DFT results

cubic FeNi3(111) deposited on hexagonal Hf2S(0001) | r²SCAN+rVV10 | W_sep 4.64 J m-2 | minimum distance across the interface d_min 2.42 Å | contact potential difference (CPD) 0.524 eV
Al3Ni electrode on a-Al2O3 | r²SCAN (remark: a learned potential made the glass) | work function of the separated electrode 4.16 eV | unrelaxed interfacial separation energy per unit area 1.52 J m-2